DFT results

- Tl₂Hg₃Te₄ (No. 15): HSE heat of formation -0.29 eV/atom
- Tl₂TeI₆ (No. 14): r2SCANh heat of formation -0.45 eV/atom
- BiVO₂(SeO₃)₂ (No. 14): rev-vdW-DF2 heat of formation -1.44 eV/atom
- pyrochlore Sn₂Ta₂O₇: r²SCAN heat of formation -2.37 eV/atom
- wurtzite BeO (P63mc): MS2 heat of formation -2.85 eV/atom; vs experimental value: formation enthalpy -145.4 kcal/mol, or -3.153 eV/atom (α, 298 K)
- strontium thiogallate (No. 70): HSEsol heat of formation -1.35 eV/atom
- scheelite-type BaWO4 (I41/a): DFT-LDA heat of formation -2.93 eV/atom; vs experimental value: formation enthalpy -407.7 kcal/mol, or -2.947 eV/atom (298 K)
- natrotantite (Na₂Ta₄O₁₁): SCAN heat of formation -2.97 eV/atom
- LaAu (No. 62): r²SCAN heat of formation -0.90 eV/atom
- FeB-type lanthanum monosilicide: PBE+D3 heat of formation -0.78 eV/atom; vs experimental value: formation enthalpy -130 kJ/mol (298 K)
- zinc bromide (No. 142): DFT-LDA heat of formation -0.83 eV/atom; vs experimental value: formation enthalpy -330 kJ/mol (tetragonal)
- Co2SiO4 (Pnma): HSE heat of formation -2.12 eV/atom; vs experimental value: formation enthalpy -336.2 kcal/mol (298 K)
- LiCa₃OsO₆ (No. 167): r2SCAN+rVV10 heat of formation -2.57 eV/atom
- RbY(TeO₃)₂ (No. 62): HSE heat of formation -1.90 eV/atom
- kosmochlor (NaCrSi₂O₆): r2SCAN0 heat of formation -2.88 eV/atom
- LuCoC₂ (No. 38): rev-vdW-DF2 heat of formation -0.40 eV/atom